{"formula": "monoclinic CuScSTe", "sg": "No. 12", "xc": "HSE06", "average distance from Te to its 5 nearest neighbors [Å]": 2.813}